First-principles data

TiNb5N6 (space group P-62m) by r2SCAN => energy of formation -1.40 eV/atom